compound	symmetry	case	method	remark	result	experiment
Hf1 Ni1 Ru1 Zn1	Pmmm, orthorhombic	-	r²SCAN	-	crystallographic density Dx 11.74 g cm⁻³; mean nearest-neighbour distance 2.647 Å; unit cell dimension a 3.387 Å; lattice parameter b 4.070 Å; cell length c 4.142 Å; average of the 14 shortest interatomic distances from the Hf site 2.834 Å	-
Hf1 Pt3 S3 Se5	Pm, monoclinic	-	r2SCAN+D3(BJ)	-	crystallographic density Dx 7.988 g cm⁻³; mean nearest-neighbour distance 2.459 Å; unit cell dimension a 6.228 Å; lattice parameter b 3.658 Å; cell length c 11.45 Å; ∠(a, c) of the conventional cell 91.13 deg	-
SrC2	C2/m	-	GGA-PBEsol	-	crystallographic density Dx 3.308 g cm⁻³; mean nearest-neighbour distance 1.751 Å; unit cell dimension a 7.483 Å; lattice parameter b 4.038 Å; cell length c 7.778 Å; ∠(a, c) of the conventional cell 107.5 deg	SrC2 (tetragonal, I4/mmm): density 3.2 g/cm³
Bi5 Ga5 In1 P1	Pmm2, orthorhombic	-	r²SCAN	-	crystallographic density Dx 6.912 g cm⁻³; mean nearest-neighbour distance 2.688 Å; unit cell dimension a 4.417 Å; lattice parameter b 4.424 Å; cell length c 18.92 Å; average of the 4 shortest interatomic distances from the Bi site 2.759 Å	-
Au2CdSnSeTe3	Cm	-	GGA-PBEsol	-	crystallographic density Dx 7.273 g cm⁻³; mean nearest-neighbour distance 2.640 Å; unit cell dimension a 8.924 Å; lattice parameter b 8.943 Å; cell length c 7.625 Å; ∠(a, c) of the conventional cell 125.4 deg	-
Ge	I4/mmm, tetragonal	-	r²SCAN	-	crystallographic density Dx 6.454 g cm⁻³; mean nearest-neighbour distance 2.907 Å; unit cell dimension a 3.499 Å; cell length c 3.052 Å; average of the 10 shortest interatomic distances from the Ge site 2.936 Å	Ge (diamond, Fd-3m): density 5.32 g/cm³ (298 K)
O4 Sn1 Ti1	Cmmm, orthorhombic	-	r²SCAN	-	crystallographic density Dx 5.670 g cm⁻³; mean nearest-neighbour distance 1.981 Å; unit cell dimension a 6.618 Å; lattice parameter b 6.643 Å; cell length c 3.071 Å; average of the 6 shortest interatomic distances from the Ti site 1.972 Å	-
Ca2 N3 V1	C2/c, monoclinic	-	HSE	-	crystallographic density Dx 3.385 g cm⁻³; mean nearest-neighbour distance 1.970 Å; unit cell dimension a 10.21 Å; lattice parameter b 6.568 Å; cell length c 5.764 Å; ∠(a, c) of the conventional cell 118.5 deg	-
P2 S1	P21/m, monoclinic	-	r2SCAN+D3(BJ)	-	crystallographic density Dx 2.674 g cm⁻³; mean nearest-neighbour distance 2.182 Å; unit cell dimension a 5.240 Å; lattice parameter b 3.247 Å; cell length c 7.218 Å; ∠(a, c) of the conventional cell 108.1 deg	-
Co3 Hf1 In3 Zn3 Zr2	Imm2, orthorhombic	-	r²SCAN	-	crystallographic density Dx 9.299 g cm⁻³; mean nearest-neighbour distance 2.736 Å; unit cell dimension a 4.494 Å; lattice parameter b 13.48 Å; cell length c 6.356 Å; mean interatomic distance between zirconium and its 8 nearest neighbouring atoms 2.764 Å	-
B1 Mg3 N3	P4/mmm, tetragonal	-	r²SCAN	-	crystallographic density Dx 2.798 g cm⁻³; mean nearest-neighbour distance 1.751 Å; unit cell dimension a 3.085 Å; cell length c 7.842 Å; shortest interatomic distance involving Mg 2.017 Å	B1 Mg3 N3 (hexagonal, Mg3BN3(I), low-pressure phase, P63/mmc): density 2.39 g/cm³
Al1 Rh2 Si1	P4/mmm, tetragonal	-	r²SCAN	-	crystallographic density Dx 8.275 g cm⁻³; mean nearest-neighbour distance 2.535 Å; unit cell dimension a 2.837 Å; cell length c 6.507 Å; average of the 14 shortest interatomic distances from the Al site 2.811 Å	-
TlGaSSe	P63mc	-	r2SCAN+D3(BJ)	-	crystallographic density Dx 6.214 g cm⁻³; mean nearest-neighbour distance 2.516 Å; unit cell dimension a 3.818 Å; average of the 4 shortest interatomic distances from the Tl site 2.650 Å	-
Au1 V1	P2/m, monoclinic	-	r²SCAN	-	crystallographic density Dx 13.60 g cm⁻³; mean nearest-neighbour distance 2.687 Å; unit cell dimension a 4.981 Å; lattice parameter b 2.722 Å; cell length c 6.879 Å; ∠(a, c) of the conventional cell 103.2 deg	-
In1 Mg1 Pd1 Ti1	F-43m, cubic	-	r²SCAN	-	crystallographic density Dx 6.887 g cm⁻³; mean nearest-neighbour distance 2.843 Å; unit cell dimension a 6.565 Å; average of the 8 shortest interatomic distances from the Ti site 2.843 Å	-
Au1 Cu1 Rb2 Se2	C2/m, monoclinic	-	HSE	-	crystallographic density Dx 4.588 g cm⁻³; mean nearest-neighbour distance 2.714 Å; unit cell dimension a 15.36 Å; lattice parameter b 5.185 Å; cell length c 5.359 Å; ∠(a, c) of the conventional cell 90.79 deg	-
CuPdAs	P4/nmm	-	r²SCAN	-	crystallographic density Dx 9.103 g cm⁻³; mean nearest-neighbour distance 2.564 Å; unit cell dimension a 3.773 Å; cell length c 6.276 Å; average of the 12 shortest interatomic distances from the Cu site 2.655 Å	-
Al1 As2 Ga5 P4	Pmm2, orthorhombic	-	r²SCAN	-	crystallographic density Dx 4.259 g cm⁻³; mean nearest-neighbour distance 2.379 Å; unit cell dimension a 3.908 Å; lattice parameter b 11.72 Å; cell length c 5.525 Å; average of the 4 shortest interatomic distances from the As site 2.432 Å	-
Co5 Ti1	P-62m, hexagonal	-	r²SCAN	doubtful	crystallographic density Dx 8.367 g cm⁻³; mean nearest-neighbour distance 2.477 Å; unit cell dimension a 4.407 Å; cell length c 4.041 Å; average of the 12 shortest interatomic distances from the Ti site 2.553 Å	-
Cd1 Cl2	P3m1, trigonal	-	r2SCAN+D3(BJ)	-	crystallographic density Dx 4.087 g cm⁻³; mean nearest-neighbour distance 2.639 Å; unit cell dimension a 3.838 Å; cell length c 17.52 Å; average of the 3 shortest interatomic distances from the Cl site 2.639 Å	Cd1 Cl2 (hexagonal, R-3m): density 4.047 g/cm³ (298 K)
La1 Mg2 Nb1 O6	I4/m, tetragonal	-	HSE	-	crystallographic density Dx 4.548 g cm⁻³; mean nearest-neighbour distance 2.072 Å; unit cell dimension a 5.795 Å; cell length c 8.185 Å; average of the 8 shortest interatomic distances from the Mg site 2.651 Å	-
Cd3Sc3P3SeS2	Cm	-	HSE	-	crystallographic density Dx 3.740 g cm⁻³; mean nearest-neighbour distance 2.521 Å; unit cell dimension a 7.281 Å; lattice parameter b 12.62 Å; cell length c 7.259 Å; ∠(a, c) of the conventional cell 109.5 deg	-
Ag2InAlO2Se2	P1	-	HSE	-	crystallographic density Dx 5.710 g cm⁻³; mean nearest-neighbour distance 2.139 Å; unit cell dimension a 5.634 Å; lattice parameter b 5.698 Å; cell length c 6.065 Å; average of the 4 shortest interatomic distances from the O site 2.196 Å	-
Al1 Sb1	F-43m, cubic	under biaxial strain of -1.2% in the (001) plane	r²SCAN	-	crystallographic density Dx 4.233 g cm⁻³; mean nearest-neighbour distance 2.666 Å; shortest center-to-vertex distance in the Sb coordination polyhedron 2.666 Å; maximum distance from Sb to its first-shell neighbors 2.666 Å; out-of-plane strain normal to (001) 1.126 %	unstrained Al1 Sb1 (F-43m): density 4.26 g/cm³ (300 K)